Computed values

Crystal & Symmetry & Functional & Remark & Enthalpy of formation [eV atom⁻¹] \\
\hline
Bi3InO12Sb4 & P1, No. 1 & SevenNet-l3i5 (machine-learned potential) & doubtful: it relaxed to a cell whose proportions differ from the given one's by over 8% & -1.29 \\